Computed values

rev-vdW-DF2 predicts that atomic I adsorbed on Si-terminated CoSi2(111) precovered with 0.7 iPr-dad per nm² (1.49 nm² cell, iPr-dad: 1,4-diisopropyl-1,4-diazabutadiene) has a nearest-neighbour I_ads–Co_surf distance of 2.68 angstrom and a nearest-neighbour I_ads–Si_surf distance of 2.83 angstrom.